Simulation summary

compound; symmetry; method; result
VZnAl₂; P4/mmm, No. 123; r2SCAN; "main component V_zz of the EFG tensor at V -2.25 ×10²¹ V/m²; quadrupole asymmetry parameter for vanadium 0.82; size of the V NMR quadrupolar coupling C_Q 2.83 MHz; maximum vanadium nuclear quadrupole resonance (NQR) frequency 0.563 MHz; main component V_zz of the EFG tensor at Zn 3.21 ×10²¹ V/m²; quadrupole asymmetry parameter for zinc 0.20"
Hf₅Ga₃S; P6₃/mcm, No. 193; r2SCAN; "interband contribution to ε_2 at 3 eV 13; interband contribution to ε_2 at 5 eV 11"
BaNbO(IO₃)₅; Cc, No. 9; r2SCAN; energy separation ΔE to the next valence band 0.00 eV
Na2BeBr4; Pnma; r2SCAN+rVV10; atomic volume 27.1 Å^3/atom
La₄PdGa; C2/c, No. 15; r2SCAN; "d_NN(La–Pd) 2.93 Å; d_NN(La–Ga) 3.23 Å"
Ag₂MgPdF₆; C2/m, No. 12; r2SCAN shifted to the HSE06 gap; "E_onset (direct absorption, α = 1/μm) 3.29 eV; computed optical absorption onset relative to E_g 0.07 eV; E_onset (direct absorption, α = 10/μm) 3.35 eV; direct optical absorption coefficient α at λ = 589 nm 0.00 per μm; η_max of an ideal 0.5 μm thick solar cell (direct transitions only) 2.2 %"
RbVBP₂O₈(OH); P2₁/c, No. 14; r2SCAN+U; bulk elastic modulus 46 GPa
KNa₂InF₆; R3, No. 146; r2SCAN; "F 2p orbital occupancy per atom 5.7; F 2p-band center vs. VBM (occupied states) -0.77 eV"
Nb₂Mn; I4/mmm, No. 139; r2SCAN; "interband contribution to ε_2 at 0.5 eV 59; interband contribution to ε_2 at 0.75 eV 38; interband contribution to ε_2 at 1 eV 28; interband contribution to ε_2 at 1.25 eV 31; interband contribution to ε_2 at 1.5 eV 41; interband contribution to ε_2 at 2 eV 42"
RbKMnS3; P-1; HSE06; computed smallest valence-to-conduction band separation at the same k-point 1.24 eV
Cu₃Rh₃Se₈; R-3m, No. 166; r2SCAN; "interband contribution to ε_2 at 0.5 eV 45; interband contribution to ε_2 at 0.75 eV 19; interband contribution to ε_2 at 1 eV 10; interband contribution to ε_2 at 1.25 eV 11; interband contribution to ε_2 at 1.5 eV 16; interband contribution to ε_2 at 2 eV 13"
CaBe2Ge2-type LaNi₂As₂; -; r2SCAN; "interband contribution to ε_2 at 0.5 eV 64; interband contribution to ε_2 at 0.75 eV 46; interband contribution to ε_2 at 1 eV 24; interband contribution to ε_2 at 1.25 eV 19; interband contribution to ε_2 at 1.5 eV 16; interband contribution to ε_2 at 2 eV 14"
AgZr₃S₆; R-3, No. 148; r2SCAN; "elastic shear modulus 24.1 GPa; modulus of elasticity 62.0 GPa; Poisson's ratio ν 0.29; density 4.28 g/cm³; bulk modulus (K) 44.1 GPa; A^U 3.9"
weberite Mn₂Sb₂O₇; -; r2SCAN+U; enthalpy of formation -1.81 eV atom⁻¹
NH₄CaBr₃; Pnma, No. 62; r2SCAN+rVV10 shifted to the HSE06 gap; "refractive index along the a axis at 589 nm 1.78; n_b(589 nm) 1.79; real part of the refractive index for E ∥ c at 589 nm 1.79"
Tl₂HgGeSe₄; I-42m, No. 121; r2SCAN+rVV10; "d_NN(Ge–Se) 2.38 Å; d_NN(Hg–Se) 2.71 Å; d_NN(Tl–Se) 3.31 Å"
TiSn(BO₃)₂; R-3, No. 148; r2SCAN with spin–orbit coupling; "valence-band spin splitting Δ_v 0.00 meV; valence-band spin-splitting strength α_v 0.00 eV Å; conduction band spin-splitting energy 0.00 meV; linear spin-splitting coefficient of the conduction band 0.00 eV Å"
NaIrCl6; C2/c; r2SCAN+rVV10; "hole effective mass along [001] 1.7 m_0; hole eff. mass (b direction) 3.7 m_0; m_h* (⊥ bc plane) 34 m_0"
CuPtSbSe3; P212121; r2SCAN; "main component V_zz of the EFG tensor at Cu 2.61 ×10²¹ V/m²; quadrupole asymmetry parameter for copper 0.31; size of the Cu NMR quadrupolar coupling C_Q 13.9 MHz; maximum copper nuclear quadrupole resonance (NQR) frequency 7.05 MHz; main component V_zz of the EFG tensor at Sb -16.8 ×10²¹ V/m²; quadrupole asymmetry parameter for antimony 0.68"
AgNiSnS₄; Imma, No. 74; r2SCAN; "absolute value of the spin moment μ_S at the Ni site (SOC included) 0.93 μB; total m_s (with SOC) 1.00 μB per formula unit"
Al₂VO₄(OH)₃; C2/m, No. 12; r2SCAN; "average Bader charge of Al 2.60 e; average Bader charge of V 2.33 e; average Bader charge of O -1.34 e; average Bader charge of H 0.63 e"
Zr6RuBi2; P-62m; r2SCAN; "small-sphere absorption in water over the 400–700 nm range 14 μm²/μm³; small-sphere absorption in water over the 700–1350 nm range 4.9 μm²/μm³"
C₁₁H₁₄N₄O₉; P2₁, No. 4; r2SCAN+rVV10; "average Bader charge of C 0.37 e; average Bader charge of H 0.20 e; average Bader charge of O -0.74 e; average Bader charge of N -0.03 e"
wurtzstannite Cu₂ZnSiSe₄; -; r2SCAN; "m_e*[100] 0.14 m_0; electron effective mass along c 0.15 m_0; electron effective mass along the b axis 0.17 m_0"
ZrNi₅Si₂; Immm, No. 71; r2SCAN; "R at λ = 450 nm 46 %; R at λ = 550 nm 59 %; R at λ = 633 nm 61 %; R at λ = 650 nm 61 %"
Ag₅AuTe₄; C2/m, No. 12; HSE06; computed energy gap including spin-orbit interaction 0.00 eV
Cs₂CuMnBr₆; P4/nmm, No. 129; HSE06; "largest absolute integrated magnetization in any Mn atomic sphere 4.40 μB; largest absolute integrated magnetization in any Cu atomic sphere 0.48 μB"
ZrIr2Si2; P4/nmm; r2SCAN; "elastic shear modulus 65.2 GPa; modulus of elasticity 178 GPa; Poisson's ratio ν 0.37; density 11.2 g/cm³; bulk modulus (K) 222 GPa; A^U 0.29"
PtGeSi; P2₁/c, No. 14; r2SCAN; "wavelength at the reflectance minimum 470 nm; reflectivity at the dip wavelength 41 %"
Cs₂CaMnBr₆; P-3m1, No. 164; r2SCAN+U+rVV10; site-averaged Mn spin moment (incl. induced contributions) 5 μB
BaSrCoO₄; P2₁/m, No. 11; r2SCAN+U; "size of the Sr NMR quadrupolar coupling C_Q 49.9 MHz; maximum strontium nuclear quadrupole resonance (NQR) frequency 8.04 MHz; main component V_zz of the EFG tensor at Co 2.71 ×10²¹ V/m²; quadrupole asymmetry parameter for cobalt 0.47; size of the Co NMR quadrupolar coupling C_Q 27.5 MHz; maximum cobalt nuclear quadrupole resonance (NQR) frequency 5.76 MHz"
Al₂SeO₆; Pnnm, No. 58; r2SCAN; conduction-band effective mass 0.74 m_0